Simulation summary

CdZn5S5Se in P3m1
functional: PET-OMAD-S (machine-learned potential)
remark: without LO-TO splitting
highest zone-center phonon: 345 cm-1